Simulation summary

Crystal; System; Method; Remark; Result
O on N's site in a stack of monoclinic HfO2(010) between TiN(001) electrodes; 4.2 Å inside the electrode from interface 2, at a site bonded to 6 Ti, 9.4×10¹³ per cm²; HSE06 hybrid DFT; "one site in one model; not checked against measurements"; formation energy at the electrode's Fermi level (against O2 molecules and N2 molecules) -1.59 eV
H_i in a supercell of m-HfO₂(001) between Ti₃AlC(001) electrode slabs; 1.8 Å from the electrode's outer plane at interface 1, 7.5×10¹³ per cm²; HSE06 hybrid DFT; "one site in one model; run without spin; not checked against measurements"; formation energy at the electrode's Fermi level (against H2 molecules) -0.59 eV
F_O in the TiN(001)/m-ZrO₂(010)/TiN(001) stack with 5.5 excess O per nm²; 4.6 Å from the electrode's outer plane at interface 1, in the monoclinic ZrO2, at a site bonded to 3 Zr, 9.2×10¹³ per cm²; HSE06 hybrid DFT; "one site in one model; not checked against measurements"; formation energy at the electrode's Fermi level (against F2 molecules and O2 molecules) -0.51 eV
O vacancy in a stack of monoclinic HfO₂(001) sandwiched between TaN(001) electrodes; 4.4 Å from the electrode's outer plane at interface 1, in the monoclinic HfO2, at a site bonded to 3 Hf, 7.5×10¹³ per cm²; HSE06 hybrid DFT; "one site in one model; not checked against measurements"; "formation energy at the electrode's Fermi level (against O2 molecules) 6.49 eV; scavenging energy to move this site's O into the electrode (negative if favourable) (between the electrode's inner atoms) 4.43 eV; scavenging energy to move this site's O into the electrode (negative if favourable) (in a vacancy of N that the electrode already has) 4.02 eV; energy to move this site's O to the nearer interface (negative if favourable) 0.37 eV"